- In<sub>2</sub>O<sub>3</sub> (amorphous), In atom (bonded to 5 O; to 6 O without the defect; 3.03 Å from the defect) at an O vacancy (charge +2; the missing O was bonded to 4 In; nearest metals In at 1.9 Å, In at 2.3 Å, In at 2.6 Å, In at 2.8 Å and In at 3.0 Å): r²SCAN (remark: not checked against measurements; a learned potential made the glass; without the cell's charged background, about 0.2 eV higher per unit of positive charge; with the core hole its sign may differ) In 1s binding energy shift in the initial-state approximation, relative to the In mean in the pristine film 0.21 eV, change in the atom's initial-state In 1s binding energy on introducing the defect 0.41 eV
- a-InGaZnO<sub>4</sub> obtained at a quenching rate of 270 K ps⁻¹, In atom (bonded to 5 O; to 6 O without the defect; 2.54 Å from the defect) at an O vacancy holding one H (charge +1; as H on metal; the missing O was bonded to 2 In and 2 Ga; nearest metals Ga at 1.8 Å, In at 2.1 Å, Ga at 2.3 Å, In at 2.5 Å and In at 3.6 Å): r²SCAN (remark: not checked against measurements; a learned potential made the glass; without the cell's charged background, about 0.2 eV higher per unit of positive charge; with the core hole its sign may differ) In 1s binding energy shift in the initial-state approximation, relative to the In mean in the pristine film 0.62 eV, change in the atom's initial-state In 1s binding energy on introducing the defect 0.29 eV
- amorphous In-Zn-O with In:Zn = 1:1, In atom (bonded to 4 O; to 6 O without the defect; 2.73 Å from the defect) at interstitial H (charge +1; as a hydroxyl; nearest metals In at 2.6 Å, In at 2.6 Å, In at 2.7 Å, In at 2.8 Å and In at 2.8 Å): r²SCAN (remark: not checked against measurements; a learned potential made the glass; includes a lasting rearrangement of the glass; without the cell's charged background, about 0.2 eV higher per unit of positive charge; with the core hole its sign may differ) In 1s binding energy shift in the initial-state approximation, relative to the In mean in the pristine film 0.45 eV, change in the atom's initial-state In 1s binding energy on introducing the defect -0.23 eV
- In-Ga-Zn oxide (amorphous, 2:1:1 metal atomic ratio), In atom (with a share of the trapped electrons; neighbours O at 2.11, 2.11, 2.35 and 2.43 Å; nearest metal Ga at 2.74 Å; 2.82 Å from the defect) at interstitial H (charge -1; as a hydroxyl; nearest metals In at 2.5 Å, In at 2.7 Å, Zn at 2.7 Å, In at 2.8 Å and Ga at 3.0 Å): r²SCAN (remark: not checked against measurements; a learned potential made the glass; metals trap two of the electrons, and in HSE06 such forms are almost never as stable as charge +1; includes a lasting rearrangement of the glass; without the cell's charged background, about 0.2 eV higher per unit of positive charge; with the core hole its sign may differ) In 1s binding energy shift in the initial-state approximation, relative to the In mean in the pristine film 0.51 eV, change in the atom's initial-state In 1s binding energy on introducing the defect 0.27 eV
- In-Ga-Zn oxide (amorphous, 2:1:2 metal atomic ratio), In atom (bonded to 6 O; 3.73 Å from the defect) at an O vacancy (charge +2; the missing O was bonded to 2 In and 2 Zn; nearest metals Zn at 1.8 Å, In at 2.3 Å, Zn at 2.9 Å, In at 2.9 Å and Zn at 3.2 Å): r²SCAN (remark: not checked against measurements; a learned potential made the glass; without the cell's charged background, about 0.2 eV higher per unit of positive charge; with the core hole its sign may differ) In 1s binding energy shift in the initial-state approximation, relative to the In mean in the pristine film -0.15 eV, change in the atom's initial-state In 1s binding energy on introducing the defect -0.16 eV
- In-Ga-Zn oxide (amorphous, 10:1:1 metal atomic ratio), In atom (with a share of the trapped electrons; neighbours O at 2.16, 2.19, 2.22, 2.25 and 2.43 Å; nearest metal In at 3.01 Å; 2.09 Å from the defect) at an O vacancy (charge 0; the missing O was bonded to 3 In; nearest metals In at 1.4 Å, In at 2.1 Å, In at 2.2 Å, In at 3.2 Å and In at 3.6 Å): r²SCAN (remark: not checked against measurements; a learned potential made the glass; with the core hole its sign may differ) In 1s binding energy shift in the initial-state approximation, relative to the In mean in the pristine film 0.40 eV, change in the atom's initial-state In 1s binding energy on introducing the defect 0.45 eV
- In-Ga-Zn oxide (amorphous, 3:1:2 metal atomic ratio), In atom (bonded to 6 O; to 5 O without the defect; 3.42 Å from the defect) at interstitial H (charge -1; as a hydroxyl; nearest metals Ga at 2.3 Å, In at 2.7 Å, In at 2.7 Å, Zn at 3.1 Å and In at 3.2 Å): r²SCAN (remark: not checked against measurements; a learned potential made the glass; metals trap two of the electrons, and in HSE06 such forms are almost never as stable as charge +1; includes a lasting rearrangement of the glass; without the cell's charged background, about 0.2 eV higher per unit of positive charge; with the core hole its sign may differ) In 1s binding energy shift in the initial-state approximation, relative to the In mean in the pristine film -0.62 eV, change in the atom's initial-state In 1s binding energy on introducing the defect -0.55 eV